Simulation summary

| Formula | Case | Functional | Remark | Shortest adsorbate–surface Cl–Ta distance [Å] | Largest Cl(adsorbate)–Ta(surface) bond distance [Å] | Δz above the uppermost heavy atom of the adsorbate-free surface [Å] |
|---|---|---|---|---|---|---|
| pristine Ta(110) | Cl atom (bonded to 3 Ta of the surface; one of 2 alike) of reacted SiHCl3 (split into ClSi (on Ta), H (on Ta) and 2 × Cl (on Ta)), coverage 0.81 per nm² | r2SCAN+rVV10 | other products may be lower | 2.52 | 2.64 | 1.9 |